## 4H-silicon carbide, vacant Si site (VSi), 4H polytype, charge -2, spin 1, on the quasi-cubic site of Si, about Cs symmetry, nucleus: C with 4 Si at 1.87 to 1.91 Å, 2.95 Å from the atom with the most spin, mean of 2 alike
PBEsol on HSE06 geometries results
remark: not fully relaxed
isotropic ¹³C hyperfine coupling a: 8.92 MHz
axial ¹³C hyperfine coupling b (A∥ = a + 2b): 1.94 MHz
net spin on the atom (in its Voronoi cell): 0.037 electrons

## the reaction cyclo[CCHCHCHCH]* → CHCHCHCHC* on Al/Ir-terminated IrAl(110)
harmonic transition-state theory on RPBE//rev-vdW-DF2 results
log10 of the forward rate constant in s⁻¹ (200 °C): 2.5
log10 of the forward rate constant in s⁻¹ (300 °C): 4.3
log10 of the forward rate constant in s⁻¹ (400 °C): 5.6
log10 of the backward rate constant in s⁻¹ (300 °C): 8.7